Computed values

Compound & Space group & System & measured & Functional & Remark & Result \\
\hline
Ce2GeCl2 & P-3m1 & at 4 GPa & - & rev-vdW-DF2 & - & atomic volume 25.1 Å³ per atom \\
tantalum titanium carbide Ta3TiC4 & Pm-3m, #221 & - & - & PBEsol+DMFT & - & maximum long-time d-shell magnetic moment in the paramagnetic phase 0.054 μ_B; max. instantaneous d moment 1.503 μ_B; quasiparticle mass enhancement 1/Z 1.024 \\
ordered RhAl0.5In0.5 & P-3m1, #164 & - & - & DFT (PBEsol) & - & electronic density of states near the Fermi level (within about 0.4 eV) 0.417 states/eV per atom \\
Mn-Fe-Co-Ga compound MnFeCo4Ga2 & P4/mmm, #123 & - & - & PBEsol+SOC & - & calculated E_gap 0.00 eV \\
lanthanum platinum aluminum oxide LaPtAlO6 & P312, #149 & -3% biaxial strain parallel to (10-10) & - & MACE-MPA-0 (machine-learned potential) & - & atomic volume 12.8 Å³ per atom \\
ordered Mg0.75Hg0.25S0.25Se0.75 & Pm, #6 & - & - & HSE06 hybrid DFT & - & atomic volume 26.1 Å³ per atom \\
wurtzite LiBr & - & P = 3 GPa & LiBr (Fm-3m) at ambient pressure: band gap 7.9 eV & GW (G0W0@PBE) & - & calculated minimum direct energy gap 7.612 eV \\
Zr-Co-Sn compound Zr2Co2Sn & P4/mbm, #127 & -1.5% strain applied along the [001] axis & - & BEEF-vdW & - & atomic volume 17.1 Å³ per atom \\
Co-Pt-Ag-Al compound CoPt2AgAl4 & Pmmm, #47 & - & - & DFT-LDA & - & net magnetization 0.05 Bohr magnetons per atom \\
ordered In0.75Al0.25Sb0.5As0.5 & P3m1, #156 & - & - & PET-MAD-S 1.6 (machine-learned potential) & - & polycrystalline shear modulus in the Voigt-Reuss-Hill approximation 24.43 GPa; VRH-averaged elastic modulus E 63.22 GPa; elastic constant C11 85.32 GPa; elastic constant C12 36.95 GPa; elastic constant C13 28.23 GPa; elastic constant C33 103.3 GPa \\
yttrium aluminum oxide YAlO3 & R-3c, #167 & - & YAlO3 (perovskite, Pnma): formation enthalpy -1813.4 kJ/mol (298 K) & HSE06 hybrid DFT & - & formation energy per atom -3.50 eV per atom \\
magnesium aluminum boride Mg3AlB8 & P6/mmm, #191 & - & - & SG4 & - & formation energy per atom -0.15 eV per atom \\
potassium sodium vanadium oxide KNa2VO4 & I-42m, #121 & - & - & PET-MAD-S 1.6 (machine-learned potential) & - & elastic constant C44 21.23 GPa; Poisson's ratio (Hill) 0.309; longitudinal wave velocity of the polycrystalline aggregate 5.124 km/s; polycrystalline transverse sound velocity 2.692 km/s; elastic Debye temperature θD 364.4 K \\
iron aluminum silicide Fe14AlSi & Cmmm, #65 & - & - & DFT (PBEsol) & - & formation energy per atom -0.12 eV per atom \\
ordered In4.5Al1.5O & P-3m1, #164 & - & - & HSE06 hybrid DFT & - & calculated E_gap 0.00 eV \\
calcium cobalt copper oxide Ca2Co2CuO5 & Amm2, #38 & +1% biaxial strain parallel to (001) & - & r2SCAN meta-GGA & - & maximum spin magnetic moment on a single atom 2.329 μ_B; strain energy per atom 1.360 meV/atom; mean biaxial stress (tension positive) 2.084 GPa \\
C12H12Cl4AuN2 & P-1 & at 1 GPa & - & HSE06+D3(BJ) & - & calculated E_gap 0.00 eV \\
Mg-Pd-Al compound Mg2PdAl & P4/mmm, #123 & -3.6% [100] uniaxial strain, lateral dimensions fixed & - & DFT-LDA & - & electronic density of states near the Fermi level (within about 0.2 eV) 0.335 states/eV per atom; mean Fermi speed 9.182 10⁵ m/s; strain energy per atom 7.268 meV/atom; uniaxial stress (+ tensile, − compressive) -3.921 GPa \\
CaPdP & P63/mmc & - & - & DFT (PBEsol) & - & formation energy per atom -1.04 eV per atom \\
Rh-Cu-Pt compound RhCuPt3 & I4mm, #107 & - & - & LAK & doubtful: it includes the strain energy of another functional's geometry & formation energy per atom -0.04 eV per atom \\
Ir-Rh-Ni-Ag compound IrRhNiAg & Cmm2, #35 & - & - & HSE12s & - & net magnetization 0.63 Bohr magnetons per atom \\
Nb-W-Pt-Al compound NbW2Pt2Al4 & C222, #21 & P = 2 GPa & - & r2SCAN meta-GGA & - & distance from Al to its farthest first-shell neighbor 2.833 Å; (V − V0)/V0 -1.001 % \\
CrTa2Se4 & C2/m & on the lattice of HfTa2Se4 & - & DFT (PBEsol) & - & electronic density of states near the Fermi level (within about 0.2 eV) 0.541 states/eV per atom; spin polarisation near the Fermi level 44.39 %; maximum spin magnetic moment on a single atom 3.377 μ_B \\
CoWO3F2 & Cmcm & - & - & r2SCAN meta-GGA & - & maximum spin magnetic moment on a single atom 2.750 μ_B \\